Computed values

crystal, symmetry, case, method, remark, formation energy [eV/atom]
As4S3Te3, "Cm, monoclinic", "two-dimensional structure, 1 layer", rev-vdW-DF2, -, -0.02
Sc4RhNi2, "R-3m, rhombohedral", -, r²SCAN, -, -0.57
BaMgIn3Ga, "P3m1, trigonal", -, LDA, doubtful: it includes the strain energy of another functional's geometry, -0.34
MgCd3Zn2Te5S, "Cm, monoclinic", -, GGA-PBEsol, -, -0.46
CdHg3ZnTe5, "Imm2, orthorhombic", -, r²SCAN+D3(BJ)-ATM+SOC, doubtful: it includes the strain energy of another functional's geometry, -0.32
TiFeAs, "P-62m, hexagonal", -, GGA-PBEsol, -, -0.78
InGa4AsSb4, "R3m, rhombohedral", -, LDA, doubtful: it includes the strain energy of another functional's geometry, -0.12
La6CoRhC8, "P-1, triclinic", -, WC, doubtful: it includes the strain energy of another functional's geometry, -0.24